Calculations on the dissociation of adsorbed N2O into adsorbed N2 and O on Mo(110) with 2.3 preadsorbed Cp ligands per nm² (1.75 nm² surface supercell) with r2SCAN+rVV10//rev-vdW-DF2 (remark: the same calculation in rev-vdW-DF2 missed its lab check on clean surfaces' barriers; an adsorbed state may be short-lived; it may split as it lands) yield a transition-state energy relative to the adsorbed reactant of 0.05 eV.
Calculations on an O atom (bonded to 1 Ga and 2 Zn; 1.73 Å from the defect) at interstitial H (charge -1; as a hydroxyl; nearest metals Zn at 2.2 Å, Zn at 2.3 Å, Ga at 2.4 Å, Ga at 2.5 Å and Zn at 2.6 Å) in a-GaZnO (Ga:Zn = 1:1) with LAK on r2SCAN geometries (remark: such values missed their lab check; a learned potential made the glass; metals trap two of the electrons; includes a lasting rearrangement of the glass) yield a ¹⁷O NMR quadrupolar coupling parameter C_Q of 5.29 MHz.
With r2SCAN, we obtain for N on O's site next to N on O's site in monoclinic HfO2 (P21/c) (on the O site with 3 Hf neighbours at a mean 2.08 Å and the O site with 3 Hf neighbours at a mean 2.08 Å, net spin 1 μB at charge +3 and 2 μB at charge +2, in a metastable form at charge +3) (remark: it has rearranged away from the named sites; the spin is unsure; such energies were too low in their lab check) a classical (Franck-Condon) emission energy for radiative electron capture at charge +3 of 2.16 eV and a vertical electron photoionization energy of the defect in charge state +2 of 4.54 eV.
With r2SCAN+rVV10, we obtain for the etch step *Al + *OH + HCl(g) + H2O(g) → *Al-Cl + H2O(g) + H2O(g) (HCl turning OH into H2O, with H2O as the proton's relay) on AlN(0001), with OH on three in four of the top Al atoms and H2O on the rest (1.00 nm² cell) (remark: the polar slab has an unscreened field; the surface is metastable, as it has a lower form) a change in zero-point energy on co-adsorption of the two molecules before they react of 0.18 eV.
Calculations on N_O–N_O in cuprite dicopper oxide (charge-state-specific ground-state geometry) with r2SCAN (remark: the supercell may bias an open shell's anisotropy; not checked against measurements) yield a lowest eigenvalue of the elastic dipole tensor in charge state -1, with the Fermi level at the VBM (positive for lattice expansion) of -3.1 eV, an intermediate principal value of the force dipole tensor (elastic dipole, positive for dilation of the crystal) in the -1 charge state, EF at the valence band top of -1.9 eV and a largest principal value of the elastic dipole tensor in charge state -1 with the Fermi level at the VBM (positive for lattice expansion) of -1.9 eV.
With r2SCAN+rVV10, we obtain for organosilicate glass (SiCOH) with one methyl group to three Si (remark: the glass is a bond-switching model) a ρm of 1.79 g/cm³.
With r2SCAN, we obtain for grain-boundary diffusion of Co along the (11-23)[1-100] symmetric tilt boundary of hcp Ru (remark: this method missed its lab check) an energy of the segregated solute minus that at its most stable site in bulk Ru of -0.38 eV.
With r2SCAN, we obtain for an α-In2Se3-type monolayer of Al2Se2Te (Se-Al-Se-Al-Te from the bottom) (the polar form is the one with its fourfold metal below, in a form that is polar, but stacked as AbBaC, on the polar form's lattice) (remark: not checked against measurements) a relative energy (polar phase set to zero) of 7.24 meV per 5-atom cell.